Calculated properties

formula & symmetry & system & theory & remark & result \\
\hline
(010)-oriented PtCu2Al surface & C2/m & thickness t = 6.9 Å & HSE06 & - & WF 4.40 eV \\
RbAgHgTe2 & C2/m & - & HSE06 & - & calculated band gap 0.89 eV \\
AgCuF6 & R-3 & - & PBEsol & - & elastic modulus C44 33.44 GPa; highest spin moment of any atom 0.612 μ_B; Poisson's ratio (Hill) 0.149; longitudinal sound speed in the polycrystalline material 3.543 km s⁻¹; transverse elastic wave velocity in the polycrystal 2.275 km s⁻¹; Debye temperature from elastic constants 313.0 K \\
Ti2GaGe3 & Amm2 & (110) surface, 7.7 Å film & PBEsol & - & DOS near E_F (about ±0.2 eV) 0.561 states/eV per atom \\
La6GeSe5 & C2/m & (010) surface, 19.3 Å film & r²SCAN & - & surface energy 0.86 J/m² \\
perovskite CuSeO3 & - & tellurium on the selenium site, dopant: Te, 12.5% & PBEsol & - & net spin magnetization integrated over the cell 7.999 μ_B; highest spin moment of any atom 0.586 μ_B \\
W2N3 & P63/mmc & O substituting for N (3-fold site), 1 in 24 & SCAN+rVV10 & doubtful: it includes the strain energy of another functional's geometry & ΔE_sub -3.11 eV \\
Co9Se8 & I4/mmm & neutral selenium-site vacancy (5-fold site), simulation box of 34 atoms & r²SCAN & - & DOS near E_F (about ±0.4 eV) 0.507 states/eV per atom; spin polarization ratio near the Fermi energy -1.87 %; net spin magnetization integrated over the cell 11.31 μ_B; highest spin moment of any atom 1.505 μ_B \\
Sn5Ge7Si4 & P3m1 & gallium on the tin site (next to 4 Ge), 1 out of 15 & r²SCAN & - & lattice constant a 4.132 Å; unit cell dimension c 27.43 Å; average of the 4 shortest interatomic distances from the doping site 2.442 Å; lattice volume change on a per-atom basis -1.377 % \\
TiPt4Pd3Si8 & Pm & cobalt on the platinum site (site 3 of 4), 1 out of 8 & PET-OMat-S (machine-learned potential) & - & ΔE_sub 0.55 eV \\
(110)-oriented MgSc5Ni4 surface & P4/mmm & thickness t = 8.9 Å & LDA & - & WF 3.58 eV \\
(10-10)-oriented ScNi2Sb surface & P63/mmc & thickness t = 3.6 Å & HSE06 & - & WF 3.23 eV \\
(001)-oriented clinopyroxene MnGeO3 surface & - & thickness t = 5.2 Å & PBEsol & not the ground state & surface energy 0.85 J/m² \\
B3P2Sb & P3m1 & neutral B-on-P antisite (site 4 of 4), 48-atom cell, from the pure elements & r²SCAN & doubtful & E_f 2.93 eV \\
(100)-oriented IrPdGe surface & P4/nmm & thickness t = 3.8 Å & WC & - & WF 5.06 eV \\
Ti2VC & P63/mmc & (11-20) surface, 4.4 Å film & AM05 & doubtful: it includes the strain energy of another functional's geometry & surface energy 2.54 J/m² \\
CeGaO3 & Pnma & (001) surface, 8.1 Å film & SevenNet-l3i5 (machine-learned potential) & - & surface energy 0.78 J/m² \\
FeCo5Al6 & Cmmm & (010) surface, 12.0 Å film & WC & - & WF 4.75 eV \\
HfRuPdGa & I-4m2 & titanium on the hafnium site, 1 out of 8 & PBEsol & - & ΔE_sub 0.08 eV \\
(110)-oriented MgLa3Pt2AuIn2 surface & Amm2 & thickness t = 8.0 Å & EV93 & - & calculated band gap 0.00 eV \\
(001)-oriented Pt6Cu5Sb surface & Immm & thickness t = 17.8 Å & HSE06 & - & WF 5.04 eV \\
BaCaTa2O6 & P4/mmm & neutral Ta vacancy, 40-atom cell, from the pure elements & rev-vdW-DF2 & doubtful: it includes the strain energy of another functional's geometry & E_f -0.04 eV \\
Zn5Se4Te & Imm2 & neutral zinc self-interstitial, simulation box of 30 atoms & r²SCAN & - & maximum atomic displacement in the host lattice 0.181 Å \\
(001)-oriented InGa2AlS6 surface & C2/c & thickness t = 9.3 Å & LDA & - & electron affinity 4.92 eV \\
(100)-oriented H2MnOCl2 surface & Pnma & thickness t = 13.3 Å & PBEsol & - & E_vac − E_VBM 5.26 eV \\
(100)-oriented SrRh2Sn2 surface & I4/mmm & thickness t = 8.8 Å & OFR2 & - & WF 3.81 eV \\
PtCoGe & - & slab model of the (010) surface, thickness t ≈ 9 Å (ordered-cell indices) & HSE06 & - & WF 4.96 eV \\
Ti2Mo3Si4 & P21/c & bismuth on the silicon site (next to 4 Mo, 1 Si and 4 Ti), 1 out of 16 & r²SCAN & - & ΔE_sub 3.42 eV \\
SrZn3Ga2 & P6/mmm & neutral Sr vacancy, 36-atom cell, from the pure elements & MACE-MPA-0 (machine-learned potential) & - & E_f 1.85 eV \\
Pb2HgS2I2 & C2/m & - & PBEsol & - & cell volume per atom 31.5 Å³/atom \\
(110)-oriented Mg4In2N surface & I41/amd & thickness t = 4.6 Å & PBEsol & - & DOS near E_F (about ±0.2 eV) 0.347 states/eV per atom \\
MgCd3S3Se & Pm & I substituting for S (site 3 of 3), 1 in 12 & r²SCAN & - & ΔE_sub 1.75 eV \\